Simulation summary

Task: estimate the DFT (r2SCAN) result for a neutral Ge vacancy in PtNi3GeSi3 (space group R3) (32-atom cell).
Answer: mean radial displacement of the defect's first coordination shell (positive outward) -0.037 Å and largest displacement magnitude among host-lattice atoms 0.206 Å

Task: estimate the DFT (r2SCAN) result for a neutral Cu-on-Al antisite (site 1 of 2) in CoCu4Al2 (space group I4mm) (35-atom cell).
Answer: mean radial displacement of the defect's first coordination shell (positive outward) -0.044 Å and largest displacement magnitude among host-lattice atoms 0.094 Å

Task: estimate the DFT (r2SCAN) result for neutral antimony on the vanadium site in NbVGe₂Sb₂ (space group P4mm) (24-atom simulation cell).
Answer: mean radial displacement of the defect's first coordination shell (positive outward) 0.134 Å and largest displacement magnitude among host-lattice atoms 0.252 Å

Q: What does DFT (PBEsol) give for neutral cobalt on the copper site in CoCu₂Al₄ (space group R3̄m) (28-atom simulation cell)?
A: The mean radial displacement of the defect's first coordination shell (positive outward) is -0.030 Å and the largest displacement magnitude among host-lattice atoms is 0.064 Å.

Task: estimate the DFT (r2SCAN) result for a neutral missing rhodium atom in RuRhPt₆ (space group P4/mmm) (32-atom simulation cell).
Answer: mean radial displacement of the defect's first coordination shell (positive outward) -0.036 Å and largest displacement magnitude among host-lattice atoms 0.053 Å

Q: What does DFT (r2SCAN) give for neutral arsenic on the gallium site (site 2 of 3) in In₄Ga₃As₇ (space group P1) (28-atom simulation cell)?
A: The mean radial displacement of the defect's first coordination shell (positive outward) is 0.122 Å and the largest displacement magnitude among host-lattice atoms is 0.171 Å.

Q: What does DFT (PBEsol) give for neutral cobalt on the nickel site in ZrCoNiZn (space group F4̄3m) (32-atom simulation cell) (remark: doubtful)?
A: The mean radial displacement of the defect's first coordination shell (positive outward) is -0.010 Å and the largest displacement magnitude among host-lattice atoms is 0.019 Å.

Q: What does DFT (r2SCAN) give for a neutral missing lanthanum atom (15-fold site) in Mg₃La₄Co₂ (space group P2/m) (36-atom simulation cell)?
A: The mean radial displacement of the defect's first coordination shell (positive outward) is 0.087 Å and the largest displacement magnitude among host-lattice atoms is 0.989 Å.

Q: What does DFT (r2SCAN) give for a neutral Ba vacancy (next to 4 Cu and 8 Sn) in Ba2CuSn3 (space group Fmmm) (24-atom cell)?
A: The mean radial displacement of the defect's first coordination shell (positive outward) is 0.011 Å and the largest displacement magnitude among host-lattice atoms is 0.116 Å.

Task: estimate the DFT (r2SCAN) result for neutral titanium on the iridium site in Ti₃Ir₂Ga₃ (space group P6̄2m) (24-atom simulation cell).
Answer: mean radial displacement of the defect's first coordination shell (positive outward) 0.008 Å and largest displacement magnitude among host-lattice atoms 0.048 Å

Q: What does DFT (r2SCAN) give for a neutral Co-on-Mn antisite (site 2 of 2) in Ba3Mn2CoO9 (space group R3m) (30-atom cell)?
A: The mean radial displacement of the defect's first coordination shell (positive outward) is -0.009 Å and the largest displacement magnitude among host-lattice atoms is 0.052 Å.

Q: What does DFT (r2SCAN) give for a neutral missing vanadium atom (site 1 of 3) in V₃RuRh₄ (space group Amm2) (32-atom simulation cell)?
A: The mean radial displacement of the defect's first coordination shell (positive outward) is -0.023 Å and the largest displacement magnitude among host-lattice atoms is 0.085 Å.

Task: estimate the DFT (r2SCAN) result for a neutral Ag vacancy in TiAgAl2 (space group P4mm) (32-atom cell).
Answer: mean radial displacement of the defect's first coordination shell (positive outward) -0.054 Å and largest displacement magnitude among host-lattice atoms 0.147 Å

Q: What does DFT (r2SCAN) give for a neutral missing carbon atom in LaYFe₂CGe₂ (space group Cm) (28-atom simulation cell) (remark: doubtful)?
A: The mean radial displacement of the defect's first coordination shell (positive outward) is -0.366 Å and the largest displacement magnitude among host-lattice atoms is 0.447 Å.

Q: What does DFT (r2SCAN) give for a neutral vacancy in cubic diamond (carbon) (54-atom simulation cell)?
A: The mean radial displacement of the defect's first coordination shell (positive outward) is 0.122 Å and the largest displacement magnitude among host-lattice atoms is 0.122 Å.

Task: estimate the DFT (r2SCAN) result for a neutral missing nickel atom (site 3 of 3) in Ni₃Zn (space group I4/mmm) (32-atom simulation cell).
Answer: mean radial displacement of the defect's first coordination shell (positive outward) -0.017 Å and largest displacement magnitude among host-lattice atoms 0.059 Å

Q: What does DFT (r2SCAN) give for a neutral missing zirconium atom in ZrNbRu₂ (space group Fm3̄m) (32-atom simulation cell)?
A: The mean radial displacement of the defect's first coordination shell (positive outward) is -0.040 Å and the largest displacement magnitude among host-lattice atoms is 0.122 Å.

Task: estimate the DFT (r2SCAN) result for a neutral O vacancy in KRuTeO6 (space group P312) (27-atom cell) (remark: not the ground state).
Answer: mean radial displacement of the defect's first coordination shell (positive outward) 0.127 Å and largest displacement magnitude among host-lattice atoms 0.535 Å

Task: estimate the DFT (r2SCAN) result for a neutral Ir-on-Mn antisite in Hf3MnIr2 (space group P4/mmm) (24-atom cell).
Answer: mean radial displacement of the defect's first coordination shell (positive outward) 0.044 Å and largest displacement magnitude among host-lattice atoms 0.045 Å

Q: What does DFT (r2SCAN) give for neutral chlorine on the osmium site in OsTlCl₆ (space group R3̄m) (32-atom simulation cell)?
A: The mean radial displacement of the defect's first coordination shell (positive outward) is 0.029 Å and the largest displacement magnitude among host-lattice atoms is 0.077 Å.

Q: What does DFT (r2SCAN) give for a neutral missing iron atom (site 2 of 3) in Fe₂Ge₃ (space group P4̄c2) (40-atom simulation cell)?
A: The mean radial displacement of the defect's first coordination shell (positive outward) is -0.020 Å and the largest displacement magnitude among host-lattice atoms is 0.178 Å.

Q: What does DFT (r2SCAN) give for a neutral missing carbon atom (next to 6 Nb) in Nb₃TiC₂Sn₂ (space group P3m1) (32-atom simulation cell)?
A: The mean radial displacement of the defect's first coordination shell (positive outward) is -0.031 Å and the largest displacement magnitude among host-lattice atoms is 0.047 Å.

Task: estimate the DFT (r2SCAN) result for neutral tin on the germanium site in La₂Cu₂GeSn (space group P6̄m2) (24-atom simulation cell).
Answer: mean radial displacement of the defect's first coordination shell (positive outward) 0.089 Å and largest displacement magnitude among host-lattice atoms 0.089 Å

Task: estimate the DFT (r2SCAN) result for neutral silver on the palladium site in PdAg (space group P6̄m2) (36-atom simulation cell).
Answer: mean radial displacement of the defect's first coordination shell (positive outward) 0.015 Å and largest displacement magnitude among host-lattice atoms 0.016 Å

Task: estimate the hybrid DFT (HSE06) result for neutral zinc on the cadmium site (site 2 of 3) in Cd₃Zn₄S₄Se₃ (space group R3m) (42-atom simulation cell).
Answer: mean radial displacement of the defect's first coordination shell (positive outward) -0.151 Å and largest displacement magnitude among host-lattice atoms 0.204 Å

Task: estimate the DFT (r2SCAN) result for neutral strontium on the calcium site in SrCaGa₄ (space group F4̄3m) (48-atom simulation cell).
Answer: mean radial displacement of the defect's first coordination shell (positive outward) 0.029 Å and largest displacement magnitude among host-lattice atoms 0.037 Å

Q: What does DFT (PBEsol) give for a neutral missing boron atom (next to 2 B, 4 Fe and 4 Ni) in FeNi₃B₂ (space group C2) (36-atom simulation cell)?
A: The mean radial displacement of the defect's first coordination shell (positive outward) is -0.016 Å and the largest displacement magnitude among host-lattice atoms is 0.055 Å.

Q: What does DFT (r2SCAN) give for a neutral missing copper atom in ScNi₄Cu (space group F4̄3m) (24-atom simulation cell)?
A: The mean radial displacement of the defect's first coordination shell (positive outward) is 0.017 Å and the largest displacement magnitude among host-lattice atoms is 0.075 Å.

Q: What does DFT (r2SCAN) give for neutral iridium on the aluminum site (next to 6 Al, 4 Cu and 3 Ir) in IrAgCu₂Al₄ (space group P3m1) (32-atom simulation cell)?
A: The mean radial displacement of the defect's first coordination shell (positive outward) is 0.029 Å and the largest displacement magnitude among host-lattice atoms is 0.678 Å.

Q: What does DFT (r2SCAN) give for a neutral missing tin atom in BaCaSn₂O₆ (space group Pmn2₁) (40-atom simulation cell)?
A: The mean radial displacement of the defect's first coordination shell (positive outward) is 0.174 Å and the largest displacement magnitude among host-lattice atoms is 0.402 Å.

Q: What does DFT (r2SCAN) give for neutral phosphorus on the gallium site (next to 3 As and 1 P) in In₂GaPAs₂ (space group P3m1) (48-atom simulation cell)?
A: The mean radial displacement of the defect's first coordination shell (positive outward) is -0.007 Å and the largest displacement magnitude among host-lattice atoms is 0.179 Å.

Task: estimate the r2SCAN+D3(BJ) result for a neutral missing selenium atom (site 5 of 6) in Ga₈TeSe₆S (space group P3m1) (48-atom simulation cell).
Answer: mean radial displacement of the defect's first coordination shell (positive outward) -0.395 Å and largest displacement magnitude among host-lattice atoms 0.395 Å